When Ba3Mg (space group P4/mmm) is calculated with DFT (r2SCAN), the calculated band gap is 0.0 eV. We ran r2SCAN+rVV10 on C11H8Cl2N2OS (space group P-1) and found that its m* of holes at 4° from the normal to (100) is 6.4 mₑ and its mh* (4° from b) is 33 mₑ. When MoCo2Ru (space group P4/mmm) is calculated with DFT (r2SCAN), the L* is 86, the redness (a*) is -1, the CIELAB b* is 0.00 and the CIELAB chroma C* is 1. When Cs2PdCrS4 (space group Fddd) is calculated with r2SCAN+rVV10 shifted to the HSE06 gap, the calculated absorption threshold measured from the band-gap energy is 0.08 eV, the direct absorption onset at α = 10 μm⁻¹ is 1.77 eV, the α at 589 nm (direct transitions only) is 18 per μm and the ideal solar conversion efficiency of a 0.5 micron thick PV cell without phonon-assisted absorption is 30.0 %.